Simulation summary

We ran r2SCAN+U on Al5H6NiO12 (Pmn21) (remark: the magnetic order is undecided) and found that its largest atomic moment is 0.99 μB, its magnetisation is 0.07 T and its lead of parallel spins over the best other order is 0.0 meV per magnetic atom.
When B2Ti3 (P4/mbm) is calculated with r2SCAN, the largest atomic moment is 0.87 μB, the magnetisation is 0.00 T, the size of the spin polarisation at Fermi level is 0.00 % and the lead of parallel spins over the best other order is -9 meV per magnetic atom.
When NiCoGeO4 (Imma) is calculated with r2SCAN+U, the largest atomic moment is 2.61 μB, the magnetisation is 0.00 T and the lead of parallel spins over the best other order is -2 meV per magnetic atom.
When FeMn2O6W (P1) is calculated with r2SCAN+U+rVV10, the largest atomic moment is 4.15 μB, the magnetisation is 0.00 T and the lead of parallel spins over the best other order is -28 meV per magnetic atom.
When SrCu2F6 (C2/c) is calculated with r2SCAN, the largest atomic moment is 0.76 μB, the magnetisation is 0.00 T and the lead of parallel spins over the best other order is -1 meV per magnetic atom.
We ran r2SCAN on Ge2Sc3 (Pmma) (remark: the magnetic order is undecided) and found that its largest atomic moment is 0.06 μB, its magnetisation is 0.01 T, its size of the spin polarisation at Fermi level is 0.00 % and its lead of parallel spins over the best other order is 0.0 meV per magnetic atom.
When NY3 (P-3m1) is calculated with r2SCAN, the largest atomic moment is 0.34 μB, the magnetisation is 0.00 T, the size of the spin polarisation at Fermi level is 0.00 % and the lead of parallel spins over the best other order is -11 meV per magnetic atom.
We ran r2SCAN on CoInZn2 (Pmmm) and found that its largest atomic moment is 1.42 μB, its magnetisation is 0.00 T, its size of the spin polarisation at Fermi level is 0.00 % and its lead of parallel spins over the best other order is -17 meV per magnetic atom.